DFT results

copper silver selenide (AgCuSe) in Cmcm, orthorhombic; r2SCAN; net magnetic moment: 0.00 μB/atom
AuNb3H2 in Ama2, orthorhombic; r2SCAN; net magnetic moment: 0.00 μB/atom
MgLuLiTe3 in R3m, rhombohedral; r²SCAN+rVV10; net magnetic moment: 0.00 μB/atom
zirconium monobromide (ZrBr) in P-3m1, trigonal; PBE; net magnetic moment: 0.00 μB/atom